According to PET-MAD-S 1.6 (machine-learned potential), Sn substituting for Bi in Y4GeBiSe2 (P2/m) (1 in 4) has an energy of substitution of 0.5 eV.

At the r2SCAN level, Na5AsO4Te (P4/nmm) shows a formation energy of -1.6 eV per atom.

According to PET-OMat-S (machine-learned potential), SiGe3C4 (Amm2) has a polycrystalline shear wave velocity of 5.035 km/s and a Θ_D (elastic) of 716.2 K.

At the r²SCAN+D3(BJ) level, ZrSn2S3Se3 (P3m1) shows a lattice constant a of 7.489 Å and a c of 18.23 Å.

According to HSEsol, BeZn3Te4 (P3m1) has a calculated widest DOS gap near the Fermi level E_F of 2.417 eV and a calculated energy gap between occupied and unoccupied states of 2.417 eV.

According to MGGAC, ScFe5Ga7 (Imm2) has a density of states N(E) averaged over approximately E_F ± 0.4 eV of 0.418 states/eV per atom, an electron spin polarization in an energy window around E_F of -21.77 % and a largest atomic spin magnetic moment of 2.735 μ_B.

At the HSE06 level, the (010) surface of InGa4AlSb6 (Cm) (6.5 Å film) shows a calculated lowest direct bandgap of 1.624 eV.

According to PBEsol, NiRu7Si12 (C222) has a density of states N(E) averaged over approximately E_F ± 0.4 eV of 0.338 states/eV per atom.

According to PBEsol, the (100) Ag2ZnIn surface (I4/mmm) (thickness t = 4.1 Å) (remark: doubtful) has a density of states N(E) averaged over approximately E_F ± 0.2 eV of 0.488 states/eV per atom.

According to LDA, In2Al6As6BiSb (Cm) (remark: doubtful: it includes the strain energy of another functional's geometry) has a formation energy of -0.2 eV per atom.

According to PBEsol, the (110) WFe2Al surface (P4/mmm) (thickness t = 4.0 Å) has a WF of 4.8 eV.

At the r2SCAN level, Co substituting for Fe in Fe2GaSi (P4/mmm) (1 in 16) (remark: doubtful) shows a density of states N(E) averaged over approximately E_F ± 0.4 eV of 0.711 states/eV per atom, an electron spin polarization in an energy window around E_F of -2.70 %, a total spin moment m_s of the cell of 0.208 μ_B and a largest atomic spin magnetic moment of 0.828 μ_B.

According to PBEsol, a neutral I vacancy (14-fold site) in InPb2I5 (Fmmm) (calculated in a cell of 32 atoms) (remark: doubtful) has a total spin moment m_s of the cell of 0.259 μ_B and a largest atomic spin magnetic moment of 0.034 μ_B.

At the r2SCAN level, the (110) Pt2Pd3Cu surface (P4/mmm) (thickness t = 7.8 Å) shows a mean NN distance of 2.633 Å, a film thickness (nucleus to nucleus) of 5.918 Å and a minimum distance between any two atoms of 2.536 Å.

According to r2SCAN, a Sc-on-Zr substitution in Zr3O (P6322) (1/18 substitution) has a lattice constant a of 5.654 Å, a c of 5.197 Å, a mean dopant-site bond length (CN = 2) of 2.244 Å and a relative change in volume per atom of -0.097 %.

At the PBEsol level, Ti2Ag3 (P4/nmm) shows a lowest optical phonon frequency at Γ (imaginary shown as negative) of 66.68 1/cm.

According to r2SCAN, the (110) surface of WMoPt4 (P4/mmm) (5.8 Å film) has a mean NN distance of 2.675 Å, a film thickness (nucleus to nucleus) of 3.983 Å and a minimum distance between any two atoms of 2.648 Å.

According to HSE06, the (100) surface of Sc2Co2Si (C2/c) (12.7 Å film) (remark: doubtful: it includes the strain energy of another functional's geometry) has a surface energy of 1.9 J/m².

At the HSE06 level, a Zr-on-Sr substitution in Sr2CaInN (P4/mmm) (1/16 substitution) (remark: doubtful: it includes the strain energy of another functional's geometry) shows an energy of substitution of -1.9 eV.

According to MS-B86bl, a neutral Al self-interstitial in Y3Ir2NiAl3 (P31m) (supercell size: 27 atoms, reference: pure elements) (remark: doubtful: it includes the strain energy of another functional's geometry) has a formation energy of 2.4 eV.

According to r2SCAN, the (100) SrScP surface (P4/nmm) (thickness t = 22.9 Å) has a density of states N(E) averaged over approximately E_F ± 0.2 eV of 0.753 states/eV per atom.

At the EAM (force field) level, the (100) MgPtPd4 surface (Cmmm) (thickness t = 5.9 Å) shows a surface energy of 1.4 J/m².

According to PET-OMat-S (machine-learned potential), ordered PbSnSeS0.5Te0.5 (Pmm2) has an atomic volume of 30 Å3/atom.

According to r2SCAN, Ta4Nb11MoAs2P14 (Imm2) has a lattice constant a of 6.678 Å, a unit-cell parameter b of 6.703 Å and a c of 22.89 Å.

At the r²SCAN+rVV10 level, ZrSi2O6 (C2/c) (remark: doubtful) shows an orientationally averaged effective hole mass (harmonic average) of 2.565 m_0.

According to PBEsol, the (100) surface of RuPt4Pd3 (I4/mmm) (9.7 Å film) has a density of states N(E) averaged over approximately E_F ± 0.2 eV of 1.699 states/eV per atom.

According to HISS, the (010) ScBi2S4Cl surface (C2/m) (thickness t = 7.8 Å) has a calculated electronic band gap of 2.9 eV.

According to LDA, a two-dimensional structure of MoSSe (Pmmn) (4 layers thick) has a calculated lowest direct bandgap of 1.424 eV.

At the v2-sregTM level, LaZrN2 (R-3m) shows a density of states N(E) averaged over approximately E_F ± 0.4 eV of 0.280 states/eV per atom.

According to EV93, a neutral Sc vacancy (site 2 of 2) in LiSc2BiO6 (R3) (40-atom cell) (remark: doubtful) has a calculated widest DOS gap near the Fermi level E_F of 1.246 eV.

At the PBEsol level, the (10-10) Ba3Se2Po surface (P-3m1) (thickness t = 16.4 Å) shows an electron affinity (EA) of 2.7 eV.

At the r2SCAN level, the (11-20) surface of TaMoN2 (P-3m1) (7.2 Å film) shows a density of states N(E) averaged over approximately E_F ± 0.2 eV of 0.512 states/eV per atom.